Task: estimate the hybrid DFT (HSE06) result for triclinic Au3GeSb(100) surface (space group No. 2) (8.5 Å slab) (remark: doubtful: it includes the strain energy of another functional's geometry).
Answer: surface formation energy 0.49 J m-2

Task: estimate the DFT (r2SCAN) result for a neutral Sn vacancy in Pd5SnSi (space group P4/mmm) (28-atom cell).
Answer: electronic density of states near the Fermi level (within about 0.4 eV) 0.352 states/eV per atom